DFT results

## sodium hexafluoroarsenate (I4/m, #87)
r2SCAN results
formation energy: -2.55 eV per atom

## B11 TiAg (P4/nmm)
r2SCAN results
magnetic moment: 0.00 μB per atom

## LiOsAs (P4/nmm, #129)
r2SCAN results
magnetic moment: 0.00 μB per atom

## ThAsBr (Pnma)
r2SCAN results
magnetic moment: 0.00 μB per atom